First-principles data

* LiV2O5 (lithium vanadium oxide) (space group Pmn21, #31): r²SCAN+U formation energy -2.41 eV/atom